Simulation summary

* ordered CuAl₀.₅Ga₀.₅O₂ (P3̄m1, #164): LDA CBM effective mass 0.55 m0
* Ba₃In₂O₆ (I4/mmm, #139), (100) in-plane biaxial strain of -2.4%: PBEsol CBM effective mass 0.32 m0